Ba2BiInSe5 (Cmc21) by HSE06 → theoretical Eg^dir 2.15 eV, theoretical energy gap including spin-orbit interaction 1.68 eV, mass per unit volume 5.92 g/cm3, energy above the convex hull of competing phases -14 meV atom⁻¹ [expt.: band gap = 1.4 eV, density = 6.049 g/cm³ (single crystal, 293 K, X-ray density, single-crystal X-ray diffraction)]
ordered VW0.5Mo0.5 (Fm-3m, #225) by r²SCAN → net magnetization 0.00 Bohr magnetons per atom
TaRu2Be (Fm-3m, #225) by r²SCAN → mean atomic volume 13.5 Å³ per atom
Li2Zr4O9 (P-3c1, #165) by r²SCAN → self-trapped hole (STH) level above Ev 2.09 eV, EST (hole) 0.801 eV
ordered Hf0.5Zr0.5O2 (1 1 -1) surface (P2_1/c, #14) by band alignment in G0W0 (on r2SCAN's bands) → G0W0 ionization potential 8.82 eV, EA (G0W0) 2.90 eV
MnFe14Ga (Pm-3m, #221), elements: metals by r²SCAN → lowest formation energy of an AB + BA antisite defect pair -0.14 eV
Mn2FeCr3O8 (11-20) surface (R-3m, #166) by r2SCAN+U → E_surf 1.96 J/m2
La2TeI2 (0001) surface (R-3m, #166) by r2SCAN+rVV10 → E_surf 0.10 J/m2